DFT results

| compound | symmetry | case | method | remark | result |
|---|---|---|---|---|---|
| clean TiN(100) | - | reaction Mo(PhEt)2 → C16H19Mo* + H* (by C-H scission, on the surface's metal atoms; Mo(PhEt)2 = bis(ethylbenzene)molybdenum) at a full inhibitor layer of bis(dimethylamino)dimethylsilane (bound by SiMe2(NMe2)2 → SiC4H12N* + C2H6N*; 1.1 per nm²), less one molecule per cell,, in-plane cell area 1.78 nm² | r2SCAN+rVV10 | not checked against measurements; a structure isn't fully relaxed; from a constrained structure, not a true saddle | transition-state energy (relative to the separated reactants) 0.13 eV; shift of the transition-state energy by the inhibitor (inhibited less uninhibited surface, each at its best site) 0.20 eV |
| AbA-CaC-AcA-stacked MoS2/WS2/WS2 heterotrilayer (bottom layer first) | - | site letters run upward, cations lowercase and anions uppercase, layers constrained to equal in-plane lattice constants | r2SCAN+rVV10 | not checked against measurements | electron transfer upward from layer 1 to layer 2 -2.74 ×10¹² cm⁻²; electron transfer upward from layer 2 to layer 3 0.07 ×10¹² cm⁻² |
| low-density amorphous InGaZnO4 (5.24 g/cm³) | - | In atom (bonded to 6 O; 2.82 Å from the defect) at interstitial H (charge -1; as a hydroxyl; nearest metals Ga at 2.5 Å, In at 2.6 Å, In at 2.8 Å, In at 2.8 Å and In at 3.1 Å) | LAK on r2SCAN geometries | such values missed their lab check, which had only other elements; a learned potential made the glass; metals trap two of the electrons, and in HSE06 such forms are almost never as stable as charge +1; the sign means little, as η is near 1 | quadrupole coupling C_Q of ¹¹⁵In -248 MHz |
| cubic zinc-blende GaN with 12.5% of the cations substituted by Ca and 12.5% by Si | - | σ = 0, single SQS configuration, Ga36Ca6Si6N48 | r2SCAN+rVV10 | - | volume per cation site 23.30 Å³ |
| Al2O3 | #167 | α-Al2O3 structure type, shear plane (01-12), shear direction [01-1-1], other σ_ij = 0 | r2SCAN | - | volume change (at 1.4% shear strain) 0.0 %; volume change (at 3.5% shear strain) -0.1 %; volume change (at 7% shear strain) -0.1 %; volume change (at 10.5% shear strain) -0.1 %; volume change (at 14% shear strain) -0.1 %; volume change (at 17.5% shear strain) 0.0 % |
| sphalerite-type AlN with Lu occupying 16.7% of the cation sublattice | - | σ = 0, single SQS configuration, Al40Lu8N48 | r2SCAN+rVV10 | not checked against measurements | energy relative to the wurtzite phase 76.4 meV per formula unit |
| (001)Si/Si4O5N2 structure | - | added S atom (bonded to 2 Si at 2.12 Å with an angle of 102°; 4.8 Å into the amorphous Si4O5N2 from the interface) at an N dangling bond (backed by two Si) with S in place of the N (charge 0; 4.8 Å into the amorphous Si4O5N2 from the interface) in a stack | r2SCAN ΔSCF on HSE06 geometries | atoms' shifts narrowly missed their lab check; one small model of the interface | core-level S 2p3/2 binding energy (from the valence band maximum of Si, calibrated to one measured line) 162.53 eV |
| Ruddlesden-Popper Sr3Ti2O7 | - | (001) film at -1% biaxial strain, space group I4/mmm, the ideal Ruddlesden-Popper cell's axes a ≤ b, single domain at 0 K and fixed strain | r2SCAN+rVV10 with PBEsol's Born charges and ε∞ | this method missed its lab check | mean static permittivity 63.9; static permittivity normal to the film 30.8; static permittivity along a 80.4; static permittivity along b 80.4; static permittivity along c 30.8 |